Simulation summary

Q: What does r²SCAN+rVV10 give for the reaction O-SnCl3* + H2O → O-SnCl2(OH)* + HCl (co-reactant's ligand exchange; following O-H* + SnCl4 → O-SnCl3* + HCl; the grafted Sn is bonded to one O of the surface) on α-cristobalite SiO2(101) with 4.9 single silanols per nm² (1.63 nm² cell)?
A: The final-state Sn–O bond length (new bond) is 1.95 angstrom and the final-state H–O bond length (new bond) is 0.98 angstrom.